Relaxed structures from a DFT study of the reaction AlH(CH3)2* → Al(CH3)2* + H* on Al-terminated RuAl(100) precovered with 5.6 Cl per nm²

They can include metastable forms and reference structures, such as a clean host or a free molecule. Learned potentials proposed many of the starting structures, and made any amorphous part.

A slab (Al48Cl6Ru36), relaxed in rev-vdW-DF2 with the first 48 atoms held:
90
Lattice="10.7907 0 0 -4.1503 9.9606 0 0 0 25" pbc="T T F"
Al 0 0 6
Al 4.15 0.83 6
Al 8.3 1.66 6
Al 1.66 2.49 6
Al 5.81 3.32 6
Al -0.83 4.15 6
Al 3.32 4.98 6
Al 7.471 5.81 6
Al 0.83 6.64 6
Al 4.98 7.471 6
Al -1.66 8.3 6
Al 2.49 9.131 6
Ru 2.075 0.415 7.496
Ru 6.225 1.245 7.496
Ru -0.415 2.075 7.496
Ru 3.735 2.905 7.496
Ru 7.886 3.735 7.496
Ru 1.245 4.565 7.496
Ru 5.395 5.395 7.496
Ru -1.245 6.225 7.496
Ru 2.905 7.056 7.496
Ru 7.055 7.886 7.496
Ru 0.415 8.716 7.496
Ru 4.565 9.546 7.496
Al 0 0 8.993
Al 4.15 0.83 8.993
Al 8.3 1.66 8.993
Al 1.66 2.49 8.993
Al 5.81 3.32 8.993
Al -0.83 4.15 8.993
Al 3.32 4.98 8.993
Al 7.471 5.81 8.993
Al 0.83 6.64 8.993
Al 4.98 7.471 8.993
Al -1.66 8.3 8.993
Al 2.49 9.131 8.993
Ru 2.075 0.415 10.489
Ru 6.225 1.245 10.489
Ru -0.415 2.075 10.489
Ru 3.735 2.905 10.489
Ru 7.886 3.735 10.489
Ru 1.245 4.565 10.489
Ru 5.395 5.395 10.489
Ru -1.245 6.225 10.489
Ru 2.905 7.056 10.489
Ru 7.055 7.886 10.489
Ru 0.415 8.716 10.489
Ru 4.565 9.546 10.489
Al 0 0.005 11.993
Al 4.15 0.83 11.967
Al 8.329 1.659 11.999
Al 1.638 2.479 11.977
Al 5.833 3.325 11.983
Al -0.865 4.156 11.982
Al 3.33 4.985 11.958
Al 7.473 5.794 11.999
Al 0.82 6.671 11.979
Al 4.998 7.466 11.999
Al -1.677 8.307 11.998
Al 2.494 9.105 11.981
Ru 3.73 2.906 13.422
Ru 6.267 1.203 13.489
Ru -0.397 2.088 13.54
Ru 1.229 4.61 13.458
Ru 2.94 7.017 13.493
Ru 7.055 7.883 13.509
Ru 0.381 8.761 13.496
Ru 2.105 0.445 13.587
Ru 7.855 3.695 13.576
Ru 5.363 5.365 13.582
Ru -1.222 6.266 13.585
Ru 4.535 9.523 13.57
Al -0.843 4.16 14.784
Al 7.461 5.807 14.802
Al 6.638 9.956 14.802
Al 4.202 0.898 14.894
Al 1.685 2.566 14.884
Al 5.761 3.236 14.897
Al 3.27 4.916 14.889
Al 0.877 6.735 14.89
Al 2.448 9.043 14.896
Al 8.349 1.636 15.009
Al 5.01 7.457 15.002
Al -1.695 8.332 15.011
Cl 5.056 1.947 16.835
Cl 2.278 3.857 16.834
Cl 1.658 7.874 16.839
Cl 8.636 1.584 17.166
Cl 5.202 7.26 17.155
Cl -1.885 8.475 17.168
